CoNiSSe (#156), 1:1 superlattice by DFT (PBE) → formation enthalpy -0.22 eV per atom
PtSe2, sheet by PET-OMAD-S (machine-learned potential) (remark: doubtful: it includes the strain energy of another functional's geometry) → formation enthalpy -0.37 eV per atom
NbMoSe4 (Cm) by optB88-vdW → formation enthalpy -0.75 eV per atom
TiCrNi2Sb2 (R3m) by r2SCAN meta-GGA (remark: doubtful: it includes the strain energy of another functional's geometry) → formation enthalpy -0.40 eV per atom
Au2Pd2In3Sn (Pmm2) by DFT (PBE) → formation enthalpy -0.32 eV per atom
CoNiGeSi (Pmm2) by r2SCAN meta-GGA → formation enthalpy -0.17 eV per atom
Si3GeSn2 (#8) by DFT (PBEsol) → formation enthalpy 0.10 eV per atom
In2Ga2AsSb3 (#25) by DFT (PBE) → formation enthalpy -0.15 eV per atom
Co2Pt3PdNi2 (#25) by r2SCAN meta-GGA (remark: doubtful: it includes the strain energy of another functional's geometry) → formation enthalpy -0.08 eV per atom
Pb2CSn (#186) by DFT-LDA → formation enthalpy 0.92 eV per atom
CsTaSe3 (P63mc) by r2SCAN meta-GGA → formation enthalpy -1.18 eV per atom
MoWO6 (P4mm), 1 + 1 superlattice by DFT (PBE) → formation enthalpy -2.04 eV per atom